Computed values

Formula  Space group  Case  Method  Result
HfSn2PtS8  C2/m  +3% biaxial strain in the (100) plane, other dimensions held  PBEsol  energy difference ΔE with respect to the unstrained lattice 10.41 meV/atom; direction-averaged in-plane stress σip (positive for tension) 2.353 GPa
NiZnRuTa  Pmmm  -  r2SCAN  ΔHf -0.24 eV atom⁻¹
ZrGeO4  Cmmm  -  LDA  lowest optical phonon frequency at Γ (imaginary shown as negative) 118.3 cm-1; mean high-frequency relative permittivity 4.879; mean long-wavelength refractive index 2.209
TaW2Ru  F-43m  -  PET-OMAD-S (machine-learned potential)  longitudinal sound velocity vl (polycrystalline) 4.913 km s⁻¹; isotropic aggregate VS 2.498 km s⁻¹; Debye temperature derived from elastic moduli 333.7 K
Si2SnGe  Cc  +2% [001] uniaxial strain  LDA  energy difference ΔE with respect to the unstrained lattice 3.696 meV/atom; tension-positive uniaxial stress 2.575 GPa
Cd2ZnS2Te  P3m1  -  PBEsol  density ρ 5.174 g/cm^3; average nearest-neighbour interatomic distance 2.512 Å; cell length a 4.146 Å; c-axis lattice parameter 10.39 Å; average distance from the Zn site to its 4 nearest neighbors 2.506 Å
Cd4MgSe3S2  C2  -  PBEsol  electron band mass 0.11 m_e
AgCd2BaGe  I4mm  -  PBEsol  ab-plane ρ × λ 18.98 10⁻¹⁶ Ω m²; c-axis resistivity–mean free path product 15.80 10⁻¹⁶ Ω m²; Poisson's ratio from the Hill-averaged bulk and shear moduli 0.292; longitudinal sound velocity vl (polycrystalline) 3.534 km s⁻¹; isotropic aggregate VS 1.916 km s⁻¹; Debye temperature derived from elastic moduli 219.4 K